WTaGe in P-62m, no. 189, (10-10) face, 12.2 Å thick layer / PBEsol / vacuum work function 4.65 eV
Sn6B3O9Br2Cl in R3, no. 146 / r²SCAN / directionally averaged hole effective mass (harmonic mean) 1.022 m_0 / formation energy referenced to the P321 phases of Sn2BO3Br and Sn2BO3Cl 1.764 meV/atom
B2 RuSi, Cr on the Ru site, 1/16 substitution / r²SCAN (remark: doubtful) / electronic DOS in a window of about ±0.4 eV centered on the Fermi energy 0.252 states/eV per atom
SO3 in P21/c, Fe substituting for S, 1 in 8 / HSE06 / calculated occupied-unoccupied gap 2.961 eV / total magnetic moment per cell 2 Bohr magnetons / maximum atom-resolved spin moment 1.127 Bohr magnetons
AlGa2Ta in I4/mmm, no. 139 / optB88-vdW / electronic DOS in a window of about ±0.2 eV centered on the Fermi energy 0.193 states/eV per atom / Fermi velocity averaged over the Fermi surface 3.546 10⁵ m/s
GaIn6PAs6 in Imm2, no. 44, neutral missing As atom (site 6 of 6), 28 atoms/cell / PBEsol / calculated occupied-unoccupied gap 0.000 eV
Al3Ga2BN6 in R3, no. 146, neutral missing Al atom, 48 atoms/cell / MVS / total magnetic moment per cell 3 Bohr magnetons / maximum atom-resolved spin moment 0.566 Bohr magnetons
BiSr3S4 in I4/mmm, no. 139 / MACE-MPA-0 (machine-learned potential) / compression modulus 50 GPa